DFT results

Calculations on a single Pt atom on free-standing graphene with a V_C monovacancy, 4% biaxial tensile strain with r²SCAN+rVV10 (remark: not checked against measurements; leaving the opening costs more) yield a barrier to pass through the sheet from where it lands of 1.45 eV.
With HSE06+rVV10 on r²SCAN+rVV10 geometries, we obtain for single W atom on freestanding pristine monolayer 1T-TiS₂ (remark: not checked against measurements; a trap on the path costs more to leave; assumes that the spin changes freely) a barrier to pass through the sheet from where it lands of 0.72 eV.
With HSE06+rVV10 on r²SCAN+rVV10 geometries, we obtain for single Zr atom on freestanding pristine monolayer 1T-SnS₂ (remark: not checked against measurements; a trap on the path costs more to leave; assumes that the spin changes freely) a barrier to pass through the sheet from where it lands of 1.14 eV.
With r²SCAN+rVV10, we obtain for one bromine atom on free-standing single-layer hexagonal BN containing a single nitrogen vacancy (the relaxed defect's two sides differ, and one is called the upper) (remark: r2SCAN+rVV10 missed the one such barrier measured; the atom probably desorbs more easily than it passes; assumes that the spin changes freely) a barrier to pass through the sheet from where it lands (from above) of 6.54 eV and a barrier to pass through the sheet from where it lands (from below) of 6.54 eV.
Calculations on Ru adatom on free-standing 1H-WS₂ monolayer with a W monovacancy with r²SCAN+rVV10 (remark: not checked against measurements; a trap on the path costs more to leave; leaving the opening costs more) yield a barrier to pass through the sheet from where it lands of 0.14 eV.
Calculations on one Cu atom on suspended single-layer 1H-WS₂ with a vacancy cluster of one W plus three nearest-neighbour S atoms, cut from the top face with HSE06+rVV10 on r²SCAN+rVV10 geometries (remark: not checked against measurements; leaving the opening costs more) yield a barrier to pass through the sheet from where it lands (from above) of 0.10 eV and a barrier to pass through the sheet from where it lands (from below) of 0.00 eV.
Calculations on one Cu atom on free-standing monolayer 1H-MoS2 with O in place of both S atoms of one column with r²SCAN+rVV10 (remark: not checked against measurements) yield a barrier to pass through the sheet from where it lands of 3.88 eV.
Calculations on one Pd atom on free-standing monolayer 1H-MoS2 with Nb in place of one Mo with RPBE on r²SCAN+rVV10 geometries (remark: not checked against measurements) yield a barrier to pass through the sheet from where it lands of 5.48 eV.